{"formula": "monoclinic AlMnF5", "sg": "C2/c, no. 15", "xc": "r2SCAN+U", "net spin moment [μ_B/atom]": 0.00}
{"formula": "Ba3PdAu", "sg": "C2/m", "xc": "DFT (r2SCAN)", "average Bader volume of Ba [Å^3]": 32.3, "average Bader volume of Pd [Å^3]": 40.6, "average Bader volume of Au [Å^3]": 43.7}
{"formula": "tetragonal Mo2ScY", "sg": "P4mm, no. 99", "xc": "DFT (r2SCAN)", "unscreened plasma frequency [eV]": 3.89, "square root of the mean-square Fermi velocity [×10⁵ m/s]": 3.71, "resistivity–mean free path product (ρλ) [×10⁻¹⁶ Ω m²]": 12.8, "smallest principal plasma frequency [eV]": 3.11, "maximum plasma frequency [eV]": 4.22, "best-axis ρλ [×10⁻¹⁶ Ω m²]": 11.2}
{"formula": "orthorhombic RuNb5Ta2", "sg": "Pbam, no. 55", "xc": "DFT (r2SCAN)", "orbital-resolved DOS at EF for Ta 5d (eV⁻¹ per Ta atom)": 0.75, "orbital-resolved DOS at EF for Nb 4d (eV⁻¹ per Nb atom)": 0.81, "orbital-resolved DOS at EF for Ru 4d (eV⁻¹ per Ru atom)": 0.36}
{"formula": "Sc3Zr3RhTe2", "sg": "P-62m", "xc": "DFT (r2SCAN)", "formation energy from the elements [eV/atom]": -0.77}
{"formula": "monoclinic Ni4Ti2ZrP4", "sg": "Pm, no. 6", "xc": "DFT (r2SCAN)", "R at λ = 450 nm [%]": 48, "R at λ = 550 nm [%]": 50, "R at λ = 633 nm [%]": 50, "R at λ = 650 nm [%]": 50}
{"formula": "orthorhombic AgSr2F6", "sg": "Cmce, no. 64", "xc": "DFT (r2SCAN)", "saturation magnetic polarisation Js [T]": 0.083}
{"formula": "Sr2CuGe3", "sg": "Fmmm", "xc": "DFT (r2SCAN)", "Cu 3d electron count per atom (filled states)": 9.8, "occupied Cu 3d band centre relative to EF [eV]": -3.26, "Ge 4s electron count per atom (filled states)": 1.5, "occupied Ge 4s band centre relative to EF [eV]": -8.75, "Ge 4p electron count per atom (filled states)": 3.4, "occupied Ge 4p band centre relative to EF [eV]": -2.63}